Calculated properties

amorphous In2O3, O atom (neighbours In at 2.15 Å (which has 5 O), In at 2.16 Å (6 O), In at 2.18 Å (6 O), In at 2.42 Å (5 O); 2.75 Å from the defect) at an O vacancy (charge 0; the missing O was bonded to 4 In; nearest metals In at 1.8 Å, In at 1.9 Å, In at 2.2 Å, In at 2.9 Å and In at 3.5 Å) | r²SCAN with a full core hole (remark: such values missed their lab check; a learned potential made the glass; it may ionize in a larger cell) | change in oxygen K-edge X-ray absorption onset energy from that of the same atom without the defect: -0.33 eV | O K-edge absorption centroid shift relative to the same atom without the defect: 0.03 eV
wz-AlN:Ca,Si with 16.7% Ca and 16.7% Si as percentages of all cation sites, (0001) film at +3% biaxial strain, one quasi-random Al32Ca8Si8N48 cell, lowest unconstrained path found for polarization reversal in 48 formula units | r²SCAN+rVV10 | transition-state cell volume normalized per cation site: 23.13 Å3 | saddle-point c/a ratio: 1.520 | calculated energy band gap (at the transition state): 2.7 eV